DFT results

formula	case	functional	remark	energy of the highest occupied electronic state in the slab's upper half, with the vacuum level at zero [eV]	vacuum-referenced CBM projected on the upper half of the slab [eV]
I/InP(110) with 1.4 I atoms nm⁻² adsorbed on the originally clean surface	1.47 nm² supercell	r2SCAN+rVV10	this method missed its lab check on level shifts	-5.73	-4.27
4H-SiC(11-20), clean before adsorbing 7.5 I nm⁻²	1.07 nm² supercell	HSE06//r2SCAN+rVV10	r2SCAN+rVV10 missed its lab check on level shifts	-5.48	-3.29
GaN(10-10) terminated by one NH₂ per top Ga and one H per top N, loaded with 6.1 HCl/nm²	0.99 nm² supercell	r2SCAN+rVV10	-	-5.76	-3.57
(0001) surface of β-Si₃N₄ bearing 6.0 OH and 6.0 NH per nm², after 6.0 OH per nm² were replaced by Br	1.50 nm² supercell	HSE06//r2SCAN+rVV10	the starting surface has a lower form	-7.03	-1.26
Cl adsorbed on clean Si(111)-2×2 (adatom and rest-atom structure), 5.2 atoms/nm²	1.53 nm² supercell	HSE06//r2SCAN+rVV10	a rebuilt layer, which a real surface needn't reach; r2SCAN+rVV10 missed its lab check on level shifts	-5.95	-4.52
SrO-terminated (001) surface of tetragonal SrTiO₃, bare before adsorbing 7.4 HBr per nm²	1.21 nm² supercell	r2SCAN+rVV10	a rebuilt layer, which a real surface needn't reach	-7.29	-4.98
hydroxylated (111) surface of bixbyite Y₂O₃ with 3.1 bridging OH groups per nm², following adsorption of 2.1 HCl per nm²	1.94 nm² supercell	HSE06//r2SCAN+rVV10	a rebuilt layer, which a real surface needn't reach	-6.12	-1.21
initially clean m-ZrO₂(001) with 11.2 HF/nm² adsorbed (rearranged structure)	1.07 nm² supercell	HSE06//r2SCAN+rVV10	a rebuilt layer, which a real surface needn't reach	-8.08	-2.46
initially bare rutile GeO2(110), after adsorbing 0.9 HBr per nm²	1.07 nm² cell	HSE06//r2SCAN+rVV10	sensitive to the slab's thickness	-8.52	-5.45
reconstructed alpha-cristobalite SiO₂(101) slab with NH₂, 2.5 NH₂ per nm² swapped for F	1.63 nm² supercell	HSE06//r2SCAN+rVV10	the surface is metastable, as it has a lower form	-7.39	-1.05
Ge(111) bearing one Cl per top Ge atom, following adsorption of 1.6 Cl per nm²	1.25 nm² supercell	r2SCAN+rVV10	a rebuilt layer, which a real surface needn't reach; this method missed its lab check on level shifts	-6.25	-5.64
AlN(0001), with OH on three in four of the top Al atoms and H2O on the rest, after adsorbing 8.0 HF per nm²	1.00 nm² cell	r2SCAN+rVV10	a rebuilt layer, which a real surface needn't reach; the polar slab has an unscreened field; the starting surface has a lower form	-7.26	-1.79